DFT results

compound & method & remark & result \\
\hline
a single Ni adatom on TiN(111), with a full layer of NH in the places of the next N & r²SCAN+rVV10 & an idealized termination & nearest-neighbor N distance at the saddle point of the minimum-barrier hop 1.98 Å; height h at the TS of the most favorable hop, above the top atom of the clean surface 0.06 Å; Bader charge at the saddle point of the lowest-barrier hop 0.62 e; abs(m$_s$) of the adatom from Hirshfeld partitioning, saddle point of the lowest-barrier hop 0.93 Bohr magnetons \\
single Mn adatom on θ-TaN(0001), with a full layer of NH in the places of the next N & rev-vdW-DF2 & an idealized termination & nearest-neighbour distance to N at the preferred adsorption site 1.97 Å; vertical distance above the outermost atom of the clean surface, at the minimum-energy site 0.03 Å; Bader charge in the most favourable adsorption site 0.93 e; magnitude of the Hirshfeld atomic spin population N↑ − N↓ of the adatom at the minimum-energy site 4.05 Bohr magnetons \\
a single Co adatom on bare AlN(10-10) & r²SCAN+rVV10 & functionals disagree on its spin & nearest-neighbor N distance at the saddle point of the minimum-barrier hop 2.06 Å; height h at the TS of the most favorable hop, above the top atom of the clean surface 1.25 Å; Bader charge at the saddle point of the lowest-barrier hop -0.01 e; abs(m$_s$) of the adatom from Hirshfeld partitioning, saddle point of the lowest-barrier hop 2.48 Bohr magnetons \\